DFT results

Task: estimate the r²SCAN result for TiNiCuZn (space group F4̄3m).
Answer: lattice parameter a 5.875 Å

Task: estimate the r²SCAN result for Pt5Au (space group P4/mmm).
Answer: lattice parameter a 2.806 Å and lattice constant c 11.93 Å

Task: estimate the HSE result for a Se-on-O substitution in alpha-quartz GeO₂ (space group P3₁21) (2.08% Se substitution).
Answer: lattice parameter a 5.088 Å, lattice constant c 5.738 Å, average bond length at the dopant site (2 nearest neighbors) 2.280 Å and per-atom volume change ΔV/V0 2.496 %

Task: estimate the r²SCAN result for MgCu2SnSe4 (space group Pmn21).
Answer: lattice parameter a 8.168 Å, lattice constant b 7.025 Å and lattice constant c 6.702 Å

Q: What does r²SCAN give for a F-on-O substitution (3-fold site) in Sr₂ScZrO₆ (space group C2/m) (substitution level 1/18)?
A: The lattice parameter a is 10.06 Å, the lattice constant b is 5.780 Å, the lattice constant c is 5.815 Å, the average bond length at the dopant site (2 nearest neighbors) is 2.230 Å and the per-atom volume change ΔV/V0 is -0.078 %.

Q: What does r²SCAN give for Mg₃S₂Se (space group Cc)?
A: The lattice parameter a is 7.048 Å, the lattice constant b is 12.21 Å and the lattice constant c is 7.043 Å.

Task: estimate the r²SCAN result for a Hf-on-Al substitution (11-fold site) in Cu₂Al₃ (space group P3̄m1) (substitution level 1/27).
Answer: lattice parameter a 4.115 Å, lattice constant c 5.038 Å, average bond length at the dopant site (11 nearest neighbors) 2.800 Å and per-atom volume change ΔV/V0 1.523 %

Task: estimate the GGA-PBEsol result for ZrTaCoSi₂ (space group I4̄m2).
Answer: lattice parameter a 3.767 Å and lattice constant c 10.94 Å